{"formula": "chalcopyrite ZnSiN2", "case": "under biaxial strain of -2% in the (110) plane", "lab value": "ZnSiN2 (Pna21): refractive index = 2.18 (film, at 676.4 nm, in the basal plane, TM guided mode, assumed to be n_y)", "xc": "GAM", "ε∞ (isotropic average)": 4.812, "zero-frequency electronic refractive index (directional average)": 2.194}
{"formula": "ordered Zn0.5Hg1.5WO4", "sg": "#1", "xc": "PBEsol", "ε∞ (isotropic average)": 6.106, "zero-frequency electronic refractive index (directional average)": 2.471}
{"formula": "CsIBr6", "sg": "#166", "xc": "LDA", "remark": "doubtful", "ε∞ (isotropic average)": 9.659, "zero-frequency electronic refractive index (directional average)": 3.108}
{"formula": "CsAsF4", "sg": "C2", "xc": "r2SCAN", "ε∞ (isotropic average)": 2.124, "zero-frequency electronic refractive index (directional average)": 1.457}
{"formula": "CuAg2C3N3S3", "sg": "Cm", "xc": "r2SCAN", "ε∞ (isotropic average)": 3.741, "zero-frequency electronic refractive index (directional average)": 1.934}
{"formula": "ordered In1.5Ga0.5S2Te", "sg": "#8", "xc": "PBEsol", "ε∞ (isotropic average)": 6.362, "zero-frequency electronic refractive index (directional average)": 2.522}
{"formula": "ordered Ta0.25Nb0.75NO", "sg": "#8", "xc": "PBEsol", "ε∞ (isotropic average)": 8.684, "zero-frequency electronic refractive index (directional average)": 2.947}
{"formula": "Ca2SiSe5", "sg": "Cm", "xc": "r2SCAN", "remark": "doubtful", "ε∞ (isotropic average)": 6.308, "zero-frequency electronic refractive index (directional average)": 2.511}
{"formula": "Mg3Cd3Se2Te4", "sg": "P3m1", "xc": "PBEsol+D3(BJ)", "remark": "doubtful", "ε∞ (isotropic average)": 6.861, "zero-frequency electronic refractive index (directional average)": 2.619}
{"formula": "Sr2Ca2SbBiO", "sg": "#107", "xc": "r2SCAN", "remark": "doubtful: two programs disagree under PBEsol", "ε∞ (isotropic average)": 7.804, "zero-frequency electronic refractive index (directional average)": 2.794}
{"formula": "CsKPdI4", "sg": "#47", "xc": "PBEsol", "remark": "doubtful", "ε∞ (isotropic average)": 3.609, "zero-frequency electronic refractive index (directional average)": 1.900}
{"formula": "Cs2Sr2PBi", "sg": "#99", "case": "(100) biaxial strain, ε∥ = +3%, ε⊥ = 0", "xc": "r2SCAN", "remark": "doubtful", "ε∞ (isotropic average)": 5.701, "zero-frequency electronic refractive index (directional average)": 2.388}
{"formula": "LiTiIrSn", "sg": "F-43m", "xc": "r²SCAN+D3(BJ)-ATM", "ε∞ (isotropic average)": 17.66, "zero-frequency electronic refractive index (directional average)": 4.202, "extraordinary minus ordinary refractive index": 0.000}
{"formula": "YBiSbInO6", "sg": "R3", "case": "at 2 GPa", "xc": "HLE16", "ε∞ (isotropic average)": 4.094, "zero-frequency electronic refractive index (directional average)": 2.023, "extraordinary minus ordinary refractive index": -0.084}
{"formula": "ScSnIO6", "sg": "P312", "xc": "PBEsol", "remark": "doubtful", "ε∞ (isotropic average)": 6.080, "zero-frequency electronic refractive index (directional average)": 2.466}
{"formula": "Li3Tl2Br5", "sg": "#12", "xc": "r2SCAN", "ε∞ (isotropic average)": 3.686, "zero-frequency electronic refractive index (directional average)": 1.920}